Simulation summary

Crystal & Symmetry & System & Theory & Average distance between the defect Li atom and 4 neighboring N atoms [Å] \\
\hline
wurtzite GaN & P63mc & Li on Ga's site next to Sc on Ga's site, charge -2, Cs symmetry & HSE06 at r²SCAN's lattice & 2.033 \\